Q: What does DFT-PBEsol give for the (10-10) surface of Sc2HfZn6 (P6/mmm) (6.4 Å film)?
A: The calculated band gap is 0.00 eV.

Q: What does SevenNet-l3i5 (machine-learned potential) give for trigonal SrAl₂Ge₂O₈ (P3̄, trigonal)?
A: The lowest optical phonon at the zone centre (negative if imaginary) is 83.28 cm⁻¹.

Q: What does PET-OMat-S (machine-learned potential) give for monoclinic MnNiV₂O₇ (C2, monoclinic) (remark: not the ground state)?
A: The volume is 12.7 Å³ per atom.

Task: estimate the DFT-r2SCAN result for the (010) surface of monoclinic MgCd₂STe₂ (Cm, monoclinic) (thickness t = 4.4 Å).
Answer: ionization potential 6.07 eV

Task: estimate the DFT-PBEsol result for trigonal LiAg₅I₆ (P31m, trigonal).
Answer: hole mass (harmonic mean over directions) 0.508 m_e, shear modulus (Hill average) 5.82 GPa, Young's modulus (Hill average) 16.34 GPa, highest zone-centre vibration of the computed cell 276.2 cm⁻¹, energy of mixing from AgI and LiI in the P63mc structure 1.130 meV/atom and Poisson's ratio (Hill average) 0.404

Task: estimate the DD-RSH-CAM result for Cd substituting for V in MgV2O5 (Cmcm) (25% Cd).
Answer: net spin moment of the cell 1 μB and largest spin moment on one atom 0.813 μB

Q: What does DFT-PBEsol give for a neutral O interstitial in SrAu4Sb (F-43m) (24-atom cell)?
A: The density of states within about 0.4 eV of the Fermi level is 0.301 states/eV per atom.

Q: What does DFT-PBEsol give for the (112̄0) surface of rhombohedral Ge₂STe (R3m, rhombohedral) (thickness t = 4.0 Å)?
A: The electron affinity is 4.01 eV.